Relaxed structures from a DFT study of Si at the Σ9 (114)[1-10] symmetric tilt grain boundary in fcc Cu

They can include metastable forms and reference structures, such as a clean host or a free molecule. Learned potentials proposed many of the starting structures, and made any amorphous part.

A periodic cell (Cu215Si), relaxed in r2SCAN with the first 32 atoms held:
216
Lattice="10.1135 0 0 5.0567 10.727 0 0 0 22.9923" pbc="T T T"
Cu 5.689 7.987 0.037
Cu 8.217 7.987 0.037
Cu 10.745 7.987 0.037
Cu 13.273 7.987 0.037
Cu 3.16 4.641 0.603
Cu 5.689 4.641 0.603
Cu 8.217 4.641 0.603
Cu 10.745 4.641 0.603
Cu 0.632 0.581 1.017
Cu 3.16 0.581 1.017
Cu 5.689 0.581 1.017
Cu 8.217 0.581 1.017
Cu 4.425 6.601 1.585
Cu 6.953 6.601 1.585
Cu 9.481 6.601 1.585
Cu 12.009 6.601 1.585
Cu 0.632 1.237 21.408
Cu 3.16 1.237 21.408
Cu 5.689 1.237 21.408
Cu 8.217 1.237 21.408
Cu 4.425 5.945 21.976
Cu 6.953 5.945 21.976
Cu 9.481 5.945 21.976
Cu 12.009 5.945 21.976
Cu 6.953 10.004 22.389
Cu 9.481 10.004 22.389
Cu 12.009 10.004 22.389
Cu 14.538 10.004 22.389
Cu 1.896 2.623 22.955
Cu 4.425 2.623 22.955
Cu 6.953 2.623 22.955
Cu 9.481 2.623 22.955
Cu 4.425 9.21 2.014
Cu 6.953 9.211 2.015
Cu 9.481 9.209 2.014
Cu 12.01 9.208 2.014
Cu 3.162 2.746 2.146
Cu 5.692 2.746 2.147
Cu 8.221 2.746 2.147
Cu 10.748 2.745 2.145
Cu 3.162 5.034 3.027
Cu 5.691 5.034 3.028
Cu 8.22 5.033 3.027
Cu 10.747 5.032 3.026
Cu 1.897 0.833 3.159
Cu 4.425 0.833 3.158
Cu 6.956 0.833 3.158
Cu 9.484 0.833 3.159
Cu 5.689 7.467 3.577
Cu 8.216 7.466 3.578
Cu 10.745 7.462 3.579
Cu 13.274 7.466 3.577
Cu 1.899 3.259 4.226
Cu 4.427 3.26 4.226
Cu 6.957 3.261 4.226
Cu 9.485 3.259 4.227
Cu 5.692 9.759 4.31
Cu 8.219 9.759 4.308
Cu 10.749 9.756 4.299
Cu 13.279 9.76 4.308
Cu 4.427 5.735 5.043
Cu 6.958 5.736 5.043
Cu 9.486 5.731 5.045
Cu 12.014 5.731 5.045
Cu 3.163 1.405 5.248
Cu 5.693 1.405 5.242
Cu 8.224 1.405 5.248
Cu 10.75 1.404 5.248
Cu 9.485 8.042 5.748
Cu 12.016 8.042 5.747
Cu 4.429 8.045 5.751
Cu 6.958 8.046 5.751
Cu 3.166 3.955 6.249
Cu 5.695 3.959 6.246
Cu 10.752 3.953 6.248
Cu 8.224 3.956 6.25
Cu 9.49 10.352 6.445
Cu 12.012 10.351 6.444
Cu 6.954 10.355 6.462
Cu 14.548 10.355 6.461
Cu 3.164 6.327 7.192
Cu 5.696 6.332 7.185
Cu 8.227 6.328 7.193
Cu 10.753 6.324 7.189
Cu 1.901 2.1 7.273
Cu 4.435 2.102 7.264
Cu 6.957 2.102 7.264
Cu 9.491 2.1 7.274
Cu 5.697 8.62 7.927
Cu 8.223 8.622 7.924
Cu 10.755 8.617 7.917
Cu 13.284 8.622 7.922
Cu 4.434 4.534 8.336
Cu 6.958 4.535 8.336
Cu 9.495 4.517 8.342
Cu 12.013 4.516 8.341
Cu 0.639 0.326 8.498
Cu 3.183 0.325 8.457
Cu 5.695 0.324 8.468
Cu 8.208 0.326 8.455
Cu 3.185 2.619 9.34
Cu 5.696 2.614 9.347
Cu 8.206 2.621 9.339
Cu 10.752 2.588 9.381
Cu 4.431 6.881 9.48
Cu 6.966 6.88 9.481
Cu 9.492 6.873 9.48
Cu 12.018 6.873 9.479
Cu 6.962 9.491 9.924
Cu 9.491 9.481 9.913
Cu 12.015 9.482 9.913
Cu 14.545 9.491 9.923
Cu 3.165 4.77 10.482
Cu 5.698 4.785 10.476
Cu 8.231 4.772 10.482
Cu 10.754 4.775 10.483
Si 0.637 0.71 10.91
Cu 3.168 0.719 10.885
Cu 5.694 0.72 10.889
Cu 8.22 0.719 10.885
Cu 1.9 2.708 11.54
Cu 4.433 2.737 11.531
Cu 6.958 2.738 11.531
Cu 9.49 2.709 11.54
Cu 5.697 8.06 11.452
Cu 8.228 8.087 11.457
Cu 10.754 8.085 11.456
Cu 13.279 8.088 11.458
Cu 4.427 6.068 12.104
Cu 6.967 6.068 12.103
Cu 9.49 6.074 12.103
Cu 12.018 6.073 12.103
Cu 9.488 10.134 12.506
Cu 12.013 10.134 12.505
Cu 6.948 10.156 12.499
Cu 14.552 10.155 12.498
Cu 3.162 4.111 13.08
Cu 5.695 4.118 13.084
Cu 8.227 4.111 13.08
Cu 10.752 4.12 13.083
Cu 3.18 1.514 13.527
Cu 5.696 1.508 13.508
Cu 8.213 1.514 13.525
Cu 10.753 1.511 13.542
Cu 4.433 7.98 13.634
Cu 6.962 7.98 13.633
Cu 9.49 7.975 13.64
Cu 12.018 7.975 13.64
Cu 4.429 5.688 14.523
Cu 6.96 5.688 14.522
Cu 9.486 5.688 14.524
Cu 12.016 5.688 14.525
Cu 8.221 9.891 14.648
Cu 13.282 9.89 14.647
Cu 5.695 9.884 14.657
Cu 10.751 9.89 14.651
Cu 1.904 3.254 15.075
Cu 4.434 3.258 15.078
Cu 6.959 3.257 15.078
Cu 9.488 3.254 15.074
Cu 5.695 7.461 15.716
Cu 8.222 7.465 15.717
Cu 10.751 7.463 15.718
Cu 13.281 7.463 15.718
Cu 1.902 0.96 15.806
Cu 4.43 0.962 15.805
Cu 6.957 0.961 15.805
Cu 9.485 0.96 15.806
Cu 3.165 4.988 16.54
Cu 5.694 4.991 16.541
Cu 8.223 4.989 16.54
Cu 10.75 4.989 16.539
Cu 4.428 9.314 16.744
Cu 6.957 9.315 16.745
Cu 9.485 9.317 16.742
Cu 12.013 9.317 16.741
Cu 3.164 2.678 17.246
Cu 5.692 2.68 17.247
Cu 8.221 2.678 17.246
Cu 10.749 2.679 17.247
Cu 4.427 6.768 17.742
Cu 6.957 6.769 17.742
Cu 9.485 6.77 17.742
Cu 12.013 6.769 17.741
Cu 0.633 0.367 17.949
Cu 3.161 0.367 17.949
Cu 8.219 0.367 17.949
Cu 5.69 0.369 17.95
Cu 4.426 4.396 18.686
Cu 6.955 4.396 18.687
Cu 9.483 4.397 18.686
Cu 12.011 4.397 18.685
Cu 5.689 8.621 18.767
Cu 8.218 8.623 18.768
Cu 10.746 8.624 18.767
Cu 13.274 8.623 18.768
Cu 1.896 2.102 19.416
Cu 4.424 2.102 19.416
Cu 6.953 2.103 19.416
Cu 9.481 2.103 19.417
Cu 3.16 6.197 19.833
Cu 5.689 6.197 19.832
Cu 8.218 6.198 19.832
Cu 10.746 6.197 19.832
Cu 6.951 10.396 19.965
Cu 9.48 10.397 19.966
Cu 12.009 10.397 19.966
Cu 14.538 10.396 19.966
Cu 4.424 8.109 20.847
Cu 6.951 8.109 20.847
Cu 9.481 8.109 20.846
Cu 12.009 8.109 20.847
Cu 3.16 3.848 20.979
Cu 5.689 3.847 20.979
Cu 8.217 3.849 20.979
Cu 10.745 3.848 20.979

A periodic cell (Cu215Si), relaxed in r2SCAN with the first 32 atoms held:
216
Lattice="10.1135 0 0 5.0567 10.727 0 0 0 22.9923" pbc="T T T"
Cu 5.689 7.987 0.037
Cu 8.217 7.987 0.037
Cu 10.745 7.987 0.037
Cu 13.273 7.987 0.037
Cu 3.16 4.641 0.603
Cu 5.689 4.641 0.603
Cu 8.217 4.641 0.603
Cu 10.745 4.641 0.603
Cu 0.632 0.581 1.017
Cu 3.16 0.581 1.017
Cu 5.689 0.581 1.017
Cu 8.217 0.581 1.017
Cu 4.425 6.601 1.585
Cu 6.953 6.601 1.585
Cu 9.481 6.601 1.585
Cu 12.009 6.601 1.585
Cu 0.632 1.237 21.408
Cu 3.16 1.237 21.408
Cu 5.689 1.237 21.408
Cu 8.217 1.237 21.408
Cu 4.425 5.945 21.976
Cu 6.953 5.945 21.976
Cu 9.481 5.945 21.976
Cu 12.009 5.945 21.976
Cu 6.953 10.004 22.389
Cu 9.481 10.004 22.389
Cu 12.009 10.004 22.389
Cu 14.538 10.004 22.389
Cu 1.896 2.623 22.955
Cu 4.425 2.623 22.955
Cu 6.953 2.623 22.955
Cu 9.481 2.623 22.955
Cu 4.426 9.209 2.012
Cu 6.953 9.208 2.015
Cu 9.482 9.21 2.012
Cu 12.011 9.21 2.013
Cu 3.163 2.746 2.146
Cu 5.691 2.746 2.146
Cu 8.219 2.746 2.146
Cu 10.748 2.746 2.146
Cu 3.161 5.032 3.026
Cu 5.689 5.033 3.027
Cu 8.217 5.034 3.027
Cu 10.745 5.032 3.026
Cu 1.898 0.834 3.159
Cu 4.425 0.833 3.159
Cu 6.955 0.834 3.16
Cu 9.484 0.833 3.159
Cu 5.688 7.465 3.579
Cu 8.219 7.466 3.578
Cu 10.746 7.464 3.578
Cu 13.273 7.463 3.578
Cu 1.898 3.259 4.225
Cu 4.426 3.261 4.225
Cu 6.955 3.26 4.227
Cu 9.484 3.261 4.225
Cu 5.692 9.758 4.306
Cu 8.219 9.759 4.305
Cu 10.746 9.757 4.3
Cu 13.279 9.756 4.3
Cu 4.426 5.733 5.045
Cu 6.957 5.732 5.044
Cu 9.486 5.732 5.045
Cu 12.013 5.728 5.044
Cu 3.164 1.407 5.249
Cu 5.691 1.408 5.247
Cu 8.223 1.407 5.247
Cu 10.749 1.406 5.249
Cu 6.957 8.043 5.745
Cu 12.015 8.04 5.748
Cu 4.425 8.043 5.753
Cu 9.489 8.043 5.752
Cu 5.693 3.955 6.249
Cu 8.223 3.954 6.249
Cu 3.166 3.952 6.252
Cu 10.75 3.951 6.251
Cu 6.958 10.355 6.449
Cu 12.014 10.356 6.429
Cu 9.486 10.352 6.45
Cu 14.543 10.352 6.451
Cu 3.167 6.327 7.193
Cu 5.696 6.327 7.189
Cu 8.224 6.326 7.189
Cu 10.752 6.327 7.192
Cu 1.903 2.099 7.274
Cu 4.434 2.094 7.275
Cu 6.96 2.102 7.269
Cu 9.485 2.093 7.274
Cu 5.698 8.618 7.915
Cu 8.224 8.617 7.915
Cu 10.762 8.617 7.932
Cu 13.274 8.617 7.933
Cu 4.433 4.522 8.339
Cu 6.961 4.529 8.341
Cu 9.489 4.522 8.339
Cu 12.017 4.528 8.342
Cu 0.638 0.322 8.467
Cu 3.166 0.322 8.467
Cu 5.703 0.317 8.467
Cu 8.213 0.316 8.467
Cu 3.168 2.608 9.352
Cu 5.696 2.611 9.351
Cu 8.223 2.61 9.351
Cu 10.751 2.607 9.352
Cu 4.449 6.854 9.486
Cu 6.961 6.876 9.487
Cu 9.474 6.856 9.486
Cu 12.02 6.877 9.494
Cu 6.96 9.481 9.909
Cu 9.489 9.482 9.907
Si 12.016 9.48 9.907
Cu 14.544 9.481 9.906
Cu 3.168 4.774 10.483
Cu 5.699 4.766 10.488
Cu 8.224 4.766 10.488
Cu 10.754 4.774 10.483
Cu 0.639 0.711 10.891
Cu 3.162 0.712 10.891
Cu 5.698 0.698 10.887
Cu 8.218 0.697 10.888
Cu 10.764 8.119 11.45
Cu 1.902 2.728 11.535
Cu 4.432 2.719 11.534
Cu 6.959 2.717 11.541
Cu 9.485 2.719 11.536
Cu 5.696 8.108 11.466
Cu 8.225 8.106 11.465
Cu 13.27 8.119 11.45
Cu 4.428 6.093 12.089
Cu 6.961 6.086 12.096
Cu 9.494 6.093 12.09
Cu 12.018 6.082 12.101
Cu 6.958 10.146 12.52
Cu 12.014 10.143 12.533
Cu 9.475 10.153 12.53
Cu 14.554 10.153 12.531
Cu 3.167 4.12 13.074
Cu 5.692 4.125 13.072
Cu 8.224 4.125 13.073
Cu 10.748 4.121 13.075
Cu 3.166 1.512 13.515
Cu 5.695 1.509 13.51
Cu 8.223 1.509 13.511
Cu 10.753 1.513 13.517
Cu 4.427 7.98 13.637
Cu 6.96 7.977 13.644
Cu 9.495 7.979 13.637
Cu 12.017 7.97 13.651
Cu 4.429 5.691 14.515
Cu 6.958 5.689 14.518
Cu 9.488 5.69 14.516
Cu 12.015 5.683 14.522
Cu 5.697 9.886 14.665
Cu 8.22 9.886 14.665
Cu 10.75 9.887 14.662
Cu 13.28 9.886 14.662
Cu 1.901 3.256 15.071
Cu 4.431 3.257 15.069
Cu 6.958 3.257 15.067
Cu 9.485 3.256 15.069
Cu 5.692 7.462 15.718
Cu 8.225 7.462 15.718
Cu 10.75 7.46 15.723
Cu 13.281 7.46 15.723
Cu 1.9 0.963 15.807
Cu 4.428 0.964 15.804
Cu 6.956 0.964 15.803
Cu 9.485 0.963 15.804
Cu 3.167 4.989 16.537
Cu 5.693 4.992 16.535
Cu 8.222 4.991 16.535
Cu 10.748 4.989 16.537
Cu 4.427 9.315 16.748
Cu 9.484 9.315 16.748
Cu 12.012 9.315 16.748
Cu 6.956 9.313 16.752
Cu 3.163 2.68 17.244
Cu 5.691 2.682 17.242
Cu 8.219 2.68 17.242
Cu 10.747 2.679 17.243
Cu 4.428 6.768 17.746
Cu 6.956 6.77 17.742
Cu 9.484 6.768 17.746
Cu 12.013 6.766 17.744
Cu 0.632 0.369 17.949
Cu 3.161 0.369 17.949
Cu 5.689 0.37 17.948
Cu 8.217 0.369 17.948
Cu 4.427 4.396 18.684
Cu 6.955 4.397 18.682
Cu 9.483 4.396 18.684
Cu 12.011 4.396 18.684
Cu 5.688 8.622 18.772
Cu 8.218 8.621 18.772
Cu 10.745 8.621 18.77
Cu 13.273 8.621 18.77
Cu 1.895 2.103 19.415
Cu 4.424 2.103 19.416
Cu 6.952 2.104 19.415
Cu 9.48 2.103 19.415
Cu 3.16 6.195 19.834
Cu 5.69 6.196 19.833
Cu 8.217 6.196 19.833
Cu 10.746 6.195 19.834
Cu 6.952 10.397 19.966
Cu 9.481 10.397 19.965
Cu 12.008 10.398 19.965
Cu 14.536 10.397 19.965
Cu 4.422 8.108 20.848
Cu 6.951 8.109 20.848
Cu 9.48 8.108 20.848
Cu 12.008 8.109 20.847
Cu 3.161 3.847 20.978
Cu 5.69 3.848 20.978
Cu 8.218 3.848 20.979
Cu 10.746 3.847 20.979

A periodic cell (Cu215Si), relaxed in r2SCAN with the first 32 atoms held:
216
Lattice="10.1135 0 0 5.0567 10.727 0 0 0 22.9923" pbc="T T T"
Cu 5.689 7.987 0.037
Cu 8.217 7.987 0.037
Cu 10.745 7.987 0.037
Cu 13.273 7.987 0.037
Cu 3.16 4.641 0.603
Cu 5.689 4.641 0.603
Cu 8.217 4.641 0.603
Cu 10.745 4.641 0.603
Cu 0.632 0.581 1.017
Cu 3.16 0.581 1.017
Cu 5.689 0.581 1.017
Cu 8.217 0.581 1.017
Cu 4.425 6.601 1.585
Cu 6.953 6.601 1.585
Cu 9.481 6.601 1.585
Cu 12.009 6.601 1.585
Cu 0.632 1.237 21.408
Cu 3.16 1.237 21.408
Cu 5.689 1.237 21.408
Cu 8.217 1.237 21.408
Cu 4.425 5.945 21.976
Cu 6.953 5.945 21.976
Cu 9.481 5.945 21.976
Cu 12.009 5.945 21.976
Cu 6.953 10.004 22.389
Cu 9.481 10.004 22.389
Cu 12.009 10.004 22.389
Cu 14.538 10.004 22.389
Cu 1.896 2.623 22.955
Cu 4.425 2.623 22.955
Cu 6.953 2.623 22.955
Cu 9.481 2.623 22.955
Cu 4.425 9.21 2.014
Cu 6.952 9.209 2.014
Cu 9.482 9.21 2.014
Cu 12.01 9.21 2.014
Cu 3.16 2.745 2.145
Cu 5.69 2.746 2.147
Cu 8.219 2.746 2.146
Cu 10.746 2.745 2.146
Cu 3.16 5.033 3.028
Cu 5.689 5.034 3.028
Cu 8.217 5.033 3.028
Cu 10.745 5.032 3.027
Cu 1.896 0.832 3.159
Cu 4.425 0.833 3.16
Cu 6.954 0.833 3.16
Cu 9.483 0.833 3.159
Cu 5.688 7.465 3.58
Cu 8.216 7.465 3.577
Cu 10.745 7.464 3.577
Cu 13.274 7.464 3.577
Cu 1.897 3.258 4.225
Cu 4.425 3.26 4.225
Cu 6.954 3.26 4.225
Cu 9.482 3.259 4.225
Cu 5.69 9.758 4.308
Cu 8.218 9.758 4.306
Cu 10.748 9.758 4.306
Cu 13.277 9.758 4.307
Cu 4.426 5.732 5.048
Cu 6.957 5.732 5.048
Cu 9.485 5.728 5.046
Cu 12.011 5.728 5.046
Cu 3.163 1.405 5.247
Cu 5.692 1.404 5.249
Cu 8.22 1.404 5.248
Cu 10.749 1.404 5.25
Cu 9.484 8.041 5.744
Cu 12.015 8.041 5.745
Cu 4.428 8.043 5.751
Cu 6.957 8.043 5.751
Cu 5.693 3.951 6.249
Cu 10.75 3.946 6.252
Cu 3.163 3.951 6.25
Cu 8.223 3.951 6.25
Cu 6.958 10.353 6.456
Cu 9.484 10.352 6.451
Cu 12.015 10.352 6.452
Cu 14.541 10.353 6.456
Cu 3.163 6.327 7.194
Cu 5.695 6.326 7.192
Cu 8.226 6.328 7.194
Cu 10.752 6.326 7.19
Cu 1.905 2.09 7.275
Cu 4.429 2.096 7.271
Cu 6.96 2.096 7.271
Cu 9.485 2.09 7.275
Cu 5.697 8.617 7.921
Cu 8.226 8.618 7.924
Cu 10.753 8.624 7.899
Cu 13.281 8.618 7.924
Cu 4.43 4.528 8.337
Cu 6.961 4.527 8.336
Cu 9.489 4.524 8.339
Cu 12.016 4.524 8.34
Cu 0.638 0.315 8.472
Cu 3.176 0.314 8.479
Cu 5.694 0.325 8.469
Cu 8.213 0.313 8.479
Cu 3.167 2.609 9.35
Cu 5.694 2.62 9.344
Cu 8.222 2.609 9.349
Cu 10.751 2.598 9.346
Cu 4.431 6.876 9.486
Cu 6.963 6.875 9.486
Cu 9.495 6.868 9.488
Cu 12.012 6.868 9.489
Cu 6.963 9.482 9.916
Cu 9.508 9.463 9.931
Cu 11.996 9.463 9.931
Cu 14.542 9.482 9.916
Cu 10.755 4.746 10.479
Cu 3.172 4.771 10.483
Cu 5.697 4.778 10.479
Cu 8.223 4.772 10.482
Cu 0.638 0.714 10.895
Cu 3.167 0.715 10.894
Cu 5.695 0.738 10.887
Cu 8.222 0.715 10.894
Cu 1.903 2.728 11.534
Cu 4.429 2.738 11.533
Cu 6.96 2.738 11.533
Cu 9.486 2.728 11.533
Cu 5.696 8.1 11.463
Cu 8.227 8.099 11.468
Si 10.753 8.092 11.475
Cu 13.278 8.099 11.468
Cu 4.433 6.082 12.098
Cu 6.962 6.083 12.098
Cu 9.503 6.092 12.084
Cu 12.006 6.091 12.084
Cu 6.96 10.142 12.514
Cu 9.495 10.143 12.511
Cu 12.006 10.142 12.511
Cu 14.541 10.141 12.514
Cu 3.161 4.128 13.073
Cu 5.694 4.124 13.078
Cu 8.226 4.129 13.074
Cu 10.75 4.119 13.078
Cu 3.169 1.512 13.508
Cu 5.694 1.516 13.511
Cu 8.22 1.51 13.508
Cu 10.752 1.507 13.51
Cu 4.433 7.978 13.644
Cu 6.961 7.978 13.644
Cu 9.499 7.982 13.639
Cu 12.009 7.98 13.64
Cu 4.428 5.692 14.519
Cu 6.959 5.691 14.519
Cu 9.487 5.688 14.52
Cu 12.015 5.689 14.521
Cu 5.695 9.89 14.657
Cu 8.224 9.892 14.655
Cu 10.753 9.901 14.668
Cu 13.28 9.891 14.656
Cu 1.902 3.256 15.07
Cu 4.428 3.26 15.07
Cu 6.96 3.259 15.07
Cu 9.486 3.256 15.07
Cu 5.695 7.465 15.721
Cu 8.227 7.466 15.716
Cu 10.752 7.463 15.727
Cu 13.277 7.466 15.717
Cu 1.901 0.965 15.803
Cu 4.428 0.97 15.805
Cu 6.961 0.969 15.806
Cu 9.488 0.964 15.803
Cu 3.166 4.992 16.538
Cu 5.693 4.993 16.537
Cu 8.221 4.991 16.538
Cu 10.751 4.989 16.539
Cu 4.428 9.318 16.745
Cu 6.957 9.318 16.745
Cu 9.484 9.319 16.746
Cu 12.014 9.319 16.747
Cu 3.162 2.683 17.245
Cu 5.692 2.684 17.242
Cu 8.222 2.681 17.244
Cu 10.749 2.68 17.244
Cu 4.427 6.771 17.743
Cu 6.958 6.77 17.742
Cu 9.484 6.767 17.746
Cu 12.014 6.768 17.746
Cu 0.633 0.37 17.949
Cu 3.161 0.371 17.949
Cu 5.69 0.371 17.946
Cu 8.219 0.37 17.949
Cu 4.428 4.398 18.685
Cu 6.955 4.397 18.685
Cu 9.484 4.397 18.685
Cu 12.012 4.397 18.685
Cu 5.69 8.623 18.769
Cu 8.218 8.623 18.768
Cu 10.745 8.622 18.767
Cu 13.274 8.623 18.769
Cu 1.896 2.104 19.416
Cu 4.425 2.104 19.415
Cu 6.953 2.103 19.414
Cu 9.481 2.103 19.416
Cu 3.161 6.196 19.834
Cu 5.69 6.198 19.832
Cu 8.217 6.197 19.834
Cu 10.746 6.197 19.834
Cu 6.952 10.397 19.965
Cu 9.481 10.398 19.965
Cu 12.008 10.398 19.965
Cu 14.536 10.397 19.965
Cu 4.423 8.109 20.847
Cu 6.952 8.109 20.847
Cu 9.48 8.11 20.846
Cu 12.008 8.11 20.846
Cu 3.163 3.847 20.979
Cu 5.691 3.848 20.978
Cu 8.219 3.848 20.98
Cu 10.747 3.848 20.978

A periodic cell (Cu215Si), relaxed in r2SCAN with the first 32 atoms held:
216
Lattice="10.1135 0 0 5.0567 10.727 0 0 0 22.9923" pbc="T T T"
Cu 5.689 7.987 0.037
Cu 8.217 7.987 0.037
Cu 10.745 7.987 0.037
Cu 13.273 7.987 0.037
Cu 3.16 4.641 0.603
Cu 5.689 4.641 0.603
Cu 8.217 4.641 0.603
Cu 10.745 4.641 0.603
Cu 0.632 0.581 1.017
Cu 3.16 0.581 1.017
Cu 5.689 0.581 1.017
Cu 8.217 0.581 1.017
Cu 4.425 6.601 1.585
Cu 6.953 6.601 1.585
Cu 9.481 6.601 1.585
Cu 12.009 6.601 1.585
Cu 0.632 1.237 21.408
Cu 3.16 1.237 21.408
Cu 5.689 1.237 21.408
Cu 8.217 1.237 21.408
Cu 4.425 5.945 21.976
Cu 6.953 5.945 21.976
Cu 9.481 5.945 21.976
Cu 12.009 5.945 21.976
Cu 6.953 10.004 22.389
Cu 9.481 10.004 22.389
Cu 12.009 10.004 22.389
Cu 14.538 10.004 22.389
Cu 1.896 2.623 22.955
Cu 4.425 2.623 22.955
Cu 6.953 2.623 22.955
Cu 9.481 2.623 22.955
Cu 4.426 9.209 2.014
Cu 6.954 9.208 2.015
Cu 9.482 9.21 2.015
Cu 12.011 9.211 2.015
Cu 3.163 2.745 2.147
Cu 5.691 2.746 2.146
Cu 8.22 2.746 2.147
Cu 10.748 2.745 2.148
Cu 3.163 5.034 3.027
Cu 5.691 5.033 3.027
Cu 8.219 5.035 3.027
Cu 10.748 5.035 3.028
Cu 1.899 0.829 3.155
Cu 4.426 0.833 3.158
Cu 6.953 0.834 3.158
Cu 9.48 0.83 3.155
Cu 5.689 7.464 3.576
Cu 8.217 7.468 3.578
Cu 10.747 7.467 3.578
Cu 13.275 7.467 3.577
Cu 1.9 3.263 4.226
Cu 4.427 3.261 4.224
Cu 6.956 3.262 4.225
Cu 9.482 3.264 4.226
Cu 5.691 9.757 4.309
Cu 8.217 9.761 4.313
Cu 10.748 9.76 4.306
Cu 13.278 9.761 4.313
Cu 4.429 5.731 5.044
Cu 6.958 5.731 5.045
Cu 9.486 5.734 5.046
Cu 12.015 5.734 5.045
Cu 3.164 1.406 5.246
Cu 5.692 1.409 5.245
Cu 8.22 1.406 5.246
Cu 10.748 1.408 5.224
Cu 4.427 8.044 5.747
Cu 6.959 8.043 5.747
Cu 9.486 8.047 5.748
Cu 12.014 8.046 5.748
Cu 5.694 3.956 6.249
Cu 3.163 3.947 6.252
Cu 8.226 3.95 6.252
Cu 10.751 3.954 6.251
Cu 6.955 10.356 6.468
Cu 9.488 10.358 6.454
Cu 12.011 10.358 6.453
Cu 14.545 10.356 6.468
Cu 3.168 6.324 7.187
Cu 5.696 6.338 7.192
Cu 8.224 6.324 7.187
Cu 10.752 6.333 7.192
Cu 1.899 2.086 7.274
Cu 4.431 2.098 7.272
Cu 6.957 2.1 7.272
Cu 9.489 2.088 7.274
Cu 5.698 8.633 7.918
Cu 8.243 8.608 7.924
Cu 10.753 8.625 7.922
Cu 13.263 8.609 7.923
Cu 4.433 4.529 8.335
Cu 6.958 4.53 8.335
Cu 9.49 4.526 8.338
Cu 12.016 4.525 8.338
Si 0.636 0.321 8.456
Cu 3.167 0.327 8.478
Cu 5.695 0.329 8.476
Cu 8.221 0.329 8.478
Cu 10.749 2.592 9.338
Cu 3.182 2.625 9.358
Cu 5.695 2.616 9.352
Cu 8.207 2.627 9.358
Cu 4.431 6.882 9.482
Cu 6.959 6.883 9.481
Cu 9.49 6.876 9.486
Cu 12.013 6.875 9.487
Cu 6.958 9.497 9.903
Cu 9.491 9.489 9.92
Cu 12.015 9.489 9.92
Cu 14.546 9.498 9.903
Cu 3.167 4.786 10.479
Cu 5.696 4.784 10.479
Cu 8.224 4.788 10.477
Cu 10.752 4.761 10.481
Cu 0.637 0.712 10.866
Cu 3.182 0.726 10.912
Cu 5.694 0.726 10.901
Cu 8.206 0.727 10.912
Cu 1.902 2.735 11.535
Cu 4.432 2.746 11.539
Cu 6.956 2.747 11.538
Cu 9.486 2.736 11.535
Cu 5.695 8.101 11.457
Cu 8.22 8.104 11.456
Cu 10.752 8.098 11.463
Cu 13.285 8.103 11.457
Cu 4.431 6.083 12.1
Cu 6.96 6.084 12.1
Cu 9.489 6.082 12.097
Cu 12.015 6.081 12.097
Cu 6.956 10.146 12.514
Cu 9.489 10.136 12.518
Cu 12.01 10.136 12.517
Cu 14.544 10.144 12.513
Cu 3.164 4.125 13.083
Cu 5.694 4.128 13.086
Cu 8.224 4.125 13.083
Cu 10.751 4.124 13.082
Cu 3.166 1.513 13.514
Cu 5.694 1.512 13.512
Cu 8.222 1.512 13.513
Cu 10.75 1.509 13.501
Cu 4.433 7.978 13.641
Cu 6.961 7.979 13.641
Cu 9.487 7.974 13.643
Cu 12.02 7.974 13.643
Cu 4.43 5.691 14.525
Cu 6.96 5.692 14.525
Cu 9.488 5.69 14.524
Cu 12.016 5.69 14.524
Cu 5.694 9.889 14.657
Cu 8.223 9.889 14.657
Cu 10.751 9.887 14.66
Cu 13.278 9.889 14.657
Cu 1.9 3.256 15.072
Cu 4.43 3.257 15.074
Cu 6.958 3.257 15.075
Cu 9.487 3.256 15.072
Cu 5.695 7.466 15.721
Cu 8.223 7.465 15.722
Cu 10.751 7.464 15.72
Cu 13.28 7.464 15.722
Cu 1.898 0.963 15.802
Cu 4.428 0.963 15.804
Cu 6.956 0.963 15.805
Cu 9.486 0.963 15.802
Cu 3.164 4.99 16.54
Cu 5.693 4.991 16.541
Cu 8.223 4.99 16.54
Cu 10.75 4.99 16.54
Cu 4.427 9.318 16.746
Cu 6.955 9.318 16.746
Cu 9.484 9.317 16.747
Cu 12.012 9.317 16.747
Cu 3.161 2.679 17.244
Cu 5.69 2.68 17.244
Cu 8.22 2.68 17.244
Cu 10.747 2.68 17.245
Cu 4.428 6.769 17.744
Cu 6.956 6.769 17.744
Cu 9.485 6.769 17.744
Cu 12.013 6.769 17.744
Cu 0.633 0.37 17.949
Cu 3.16 0.37 17.948
Cu 8.218 0.369 17.949
Cu 5.689 0.37 17.951
Cu 4.426 4.396 18.685
Cu 6.955 4.396 18.686
Cu 9.483 4.396 18.687
Cu 12.011 4.396 18.686
Cu 5.689 8.623 18.768
Cu 8.217 8.623 18.769
Cu 10.746 8.623 18.77
Cu 13.275 8.623 18.77
Cu 1.895 2.103 19.416
Cu 4.423 2.103 19.415
Cu 6.952 2.103 19.415
Cu 9.48 2.103 19.416
Cu 3.161 6.197 19.834
Cu 5.689 6.196 19.834
Cu 8.218 6.197 19.833
Cu 10.746 6.197 19.834
Cu 6.952 10.398 19.966
Cu 9.48 10.397 19.966
Cu 12.009 10.397 19.966
Cu 14.538 10.397 19.966
Cu 4.424 8.109 20.847
Cu 6.951 8.109 20.847
Cu 9.48 8.109 20.847
Cu 12.009 8.109 20.847
Cu 3.16 3.848 20.978
Cu 5.688 3.847 20.979
Cu 8.216 3.848 20.979
Cu 10.745 3.847 20.978
